Simulation summary

one Ir-for-Si substitution 6.1 Å deep in CoSi$_{2}$(111) with Si termination
functional: rev-vdW-DF2
remark: this method missed its lab check on pure metals; the thin clean slab is slightly more stable with its upper planes slid
formation energy of substitutional Ir on the Si site (referenced to the elemental solids): 0.36 eV

Si_Rh in Rh(110) (site depth 1.2 Å)
functional: BEEF-vdW on rescaled rev-vdW-DF2 geometries
remark: the same calculation in rev-vdW-DF2 missed its lab check on pure metals
formation energy of substitutional Si on the Rh site (referenced to the elemental solids): -1.72 eV
segregation energy ΔE$_{seg}$ referenced to a like site 5.2 Å beneath the surface (negative values favour this site): -0.37 eV